DFT results

Q: What does HSE06 on r2SCAN geometries give for an O atom (neighbours Ga at 1.87 Å (which has 4 O), Zn at 1.92 Å (3 O), Zn at 2.03 Å (4 O), In at 2.52 Å (6 O); 3.32 Å from the defect) at an O vacancy (charge +1; the missing O was bonded to 2 In and 2 Zn; nearest metals Zn at 1.7 Å, In at 2.3 Å, In at 2.8 Å, Zn at 3.1 Å and Ga at 3.1 Å) in amorphous In-Ga-Zn-O (In:Ga:Zn = 1:1:2) (remark: not checked against measurements; a learned potential made the glass; it may ionize in a larger cell; this form is never the stable one in HSE06)?
A: The isotropic ¹⁷O hyperfine coupling is -107 MHz, the principal ¹⁷O hyperfine value (smallest in size) is -92.0 MHz, the principal ¹⁷O hyperfine value (middle in size) is -92.0 MHz and the principal ¹⁷O hyperfine value (largest in size) is -138 MHz.

Task: estimate the r2SCAN+rVV10 result for SiH3 on α-cristobalite SiO2(101) with 2.4 trimethylsiloxy and 2.4 OH groups per nm² (molecularly adsorbed at 0.61 per nm²) (remark: distant slab atoms move, so it may depend on the cell's size; one of several forms of this termination; at best metastable, as a reacted form is lower in r2SCAN+rVV10).
Answer: shortest nonbonded distance from adsorbate Si to surface H 2.90 Å and largest change in Si-H bond length on adsorption 0.003 Å

Task: estimate the DFT (r2SCAN) result for orthorhombic Bi2Zr (Pnnm) (axis convention c < a < b) (remark: without dispersion, so weakly bound layers or chains may lie too far apart).
Answer: lattice constant a 10.357 Å, lattice constant b 15.617 Å and lattice constant c 4.047 Å

Q: What does r2SCAN ΔSCF on HSE06 geometries give for an Al atom (bonded to 4 O at 1.82 to 2.05 Å; 1.8 Å from the defect's centre; 0.1 Å into the amorphous Al2O3 from the interface) at an O vacancy (charge 0; 0.6 Å into the amorphous ZrO2 from the interface) in a stack of amorphous ZrO2 on amorphous Al2O3 (remark: atoms' shifts narrowly missed their lab check; one small model of the interface; the frozen core made Al's shifts 12% off in test molecules)?
A: The core-level Al 2p binding-energy shift (relative to the mean line inside the amorphous Al2O3 without the defect) is -0.27 eV.